compound  space group  system  functional  remark  result
tetragonal Ce2PtIn8  P4/mmm, no. 123  Mn at infinite dilution  r²SCAN  it replaces Pt  heat of solution at saturation 0.07 eV; change of volume 3.9 Å³ per solute atom; solute moment 3.5 μB
BaSm2PtO5  P4/mbm  interstitial O, in the growth that favours it most  r2SCAN with HSE06 band edges  further charges may be stable  formation energy with Fermi level in mid gap 1.46 eV
orthorhombic ordered BaSe0.8S0.2(001)  Immm, no. 71  terminated by a half layer of BaSe over BaSe and BaS, from the bulk band edges  HSE  -  electron affinity 2.08 eV
tetragonal Sr2CuWO6(001)  I4/m, no. 87  terminated by CuWO4 over O, from the bulk band edges  HSE  -  electron affinity 3.21 eV
orthorhombic MgPdPt2O6  Cmmm, no. 65  interstitial platinum, in equilibrium with the phases into which the crystal would decompose  r2SCAN with HSE06 band edges  further charges may be stable  formation energy with Fermi level in mid gap 4.90 eV
HfZrO4  Pc  interstitial O next to interstitial O, an ordered alloy  r²SCAN  O_i–O_i(-4) may not be converged  metastable transition level above valence band (-3/-4) 1.01 eV
tetragonal RuIn3(001)  P4_2/mnm, no. 136  terminated by a half layer of In over In, from the bulk band edges  r²SCAN  -  ionization potential 4.06 eV
orthorhombic BaIn2Se4  Fddd, no. 70  indium-on-selenium antisite defect, site 32h at 0.02 0.09 0.75, in the growth that favours it most  r2SCAN+rVV10 with HSE06 band edges  further charges may be stable  formation energy with Fermi level in mid gap 1.38 eV
rhombohedral K2LiAlH6  R-3m, no. 166  potassium-on-lithium antisite defect, in equilibrium with the phases into which the crystal would decompose  r2SCAN with HSE06 band edges  -  formation energy with Fermi level in mid gap 1.36 eV
rock salt MgO  -  magnesium-vacancy-assisted migration of magnesium-site sodium, triply negative  r²SCAN  The guest and the vacancy have formal charges of one sign, so they may repel, and be kept together only by the definition  migration barrier (in all three dimensions) 1.75 eV; top of the highest hop in which the guest moves 1.75 eV
cubic Sr2CoNbO6(111)  Fm-3m, no. 225  terminated by a half layer of Co over SrO3  r2SCAN+U  -  filled surface states above valence top 0.12 eV; empty surface states below conduction bottom 0.74 eV; tensile surface stress averaged over directions -2.2 N/m
tetragonal La2PdGa7(001)  P4mm, no. 99  terminated by a half layer of La over Ga  r²SCAN  -  mean surface energy 1.16 J/m²; mean tensile surface stress averaged over directions 1.2 N/m
cubic Zr3N4  -  interstitial nitrogen  r2SCAN with HSE06 band edges  further charges may be stable  transition level above valence band (+1/0) 0.58 eV; transition level below conduction band (+1/0) 0.98 eV; transition level above valence band (0/-1) 0.66 eV; transition level below conduction band (0/-1) 0.91 eV
trigonal Mg2Pd3Sn(10-10)  P-3m1, no. 164  terminated by MgPd over PdSn  r²SCAN  -  work function 3.78 eV
ZrOS  P213  Fe on Zr's site  r2SCAN with HSE06 band edges  -  emission width at 300 K (hole capture at charge -2) 0.39 eV
tetragonal Ba13Sn8Si6As22  I-42m, no. 121  tin vacancy  r2SCAN+rVV10 with HSE06 band edges  -  unpaired electrons (charge +2) 0.00; unpaired electrons (charge +1) 1; unpaired electrons (charge 0) 0.00; unpaired electrons (charge -2) 0.00